MnHfBr6 (#148) by HSE06 => lowest optical phonon at the zone centre (negative if imaginary) 55.58 cm⁻¹
NbMo5 (#65) by SevenNet-l3i5 (machine-learned potential) => lowest optical phonon at the zone centre (negative if imaginary) 100.4 cm⁻¹
RuPtO4 (Cmmm), at 4 GPa by r2SCAN (remark: doubtful) => lowest optical phonon at the zone centre (negative if imaginary) 106.0 cm⁻¹
HfPt2O6 (#162) by r2SCAN => lowest optical phonon at the zone centre (negative if imaginary) 155.4 cm⁻¹, mean lattice thermal conductivity at 300 K 30.81 W/(m K), lattice thermal conductivity across the c axis at 300 K 34.67 W/(m K), lattice thermal conductivity along the c axis at 300 K 23.09 W/(m K), mean lattice thermal conductivity at 300 K with a single isotope of each element 31.11 W/(m K)
CoAl2Si (#194) by r2SCAN => lowest optical phonon at the zone centre (negative if imaginary) -159.1 cm⁻¹
SrYZn (#129) by PBEsol => lowest optical phonon at the zone centre (negative if imaginary) 65.67 cm⁻¹
gamma-CsPbI3 (Pnma), -1.6% uniaxial strain along [100] by CHGNet 0.3.0+D3(BJ) (machine-learned potential) => lowest optical phonon at the zone centre (negative if imaginary) 13.56 cm⁻¹
TiMoN2 (#149) by PET-OMat-S (machine-learned potential) => lowest optical phonon at the zone centre (negative if imaginary) 131.0 cm⁻¹